First-principles data

Cl2F4Rb2W (C2/m); r2SCAN+U; mean atoms-in-molecules (AIM) charge on Rb 0.90 e; mean atoms-in-molecules (AIM) charge on W 2.58 e; mean atoms-in-molecules (AIM) charge on Cl -0.70 e; mean atoms-in-molecules (AIM) charge on F -0.75 e
Ca3N2OZn (P4/mmm); DFT-r2SCAN; G 56.4 GPa; modulus of elasticity 141 GPa; Poisson ratio 0.25; theoretical density 3.57 g/cm^3; K 94.5 GPa; universal anisotropy index A^U 0.48
HgLi2O12P4 (P21/c); DFT-r2SCAN; electron effective mass for density of states calculations 1.0 mₑ; effective density of states in the conduction band at room temperature 2.7e+19 per cm³; energy separation to the next conduction band 0.32 eV; hole effective mass 13 mₑ; hole density-of-states effective mass 14 mₑ; N_v at room temperature 1.3e+21 per cm³
BrO4TmW (P-1); DFT-r2SCAN; first-neighbor distance r(W–O) 1.76 Å; first-neighbor distance r(Tm–O) 2.19 Å; first-neighbor distance r(Tm–Br) 2.86 Å
Cl7Mo3Se (Cm); r2SCAN+U+rVV10; V_zz(Se) 8.19 ×10²¹ V/m²; Se quadrupolar asymmetry parameter η_Q 0.83
B6Co21MnMo (F-43m); DFT-r2SCAN; number of electrons in occupied 2p states per B atom 2.9; centre of gravity of the occupied B 2p states with respect to the Fermi energy -4.72 eV
AgBr9K3Mn2 (P-3m1); r2SCAN+U+rVV10; Ag 4d PDOS at E_F (states/eV/Ag atom) 0.32; Mn 3d PDOS at E_F (states/eV/Mn atom) 0.12; Br 4p PDOS at E_F (states/eV/Br atom) 0.14
C11H11Br2NO5 (P-1); r2SCAN+rVV10; electron effective mass for density of states calculations 8.1 mₑ; effective density of states in the conduction band at room temperature 5.8e+20 per cm³; energy separation to the next conduction band 0.47 eV; hole effective mass 9.8 mₑ; hole density-of-states effective mass 7.1 mₑ; N_v at room temperature 4.7e+20 per cm³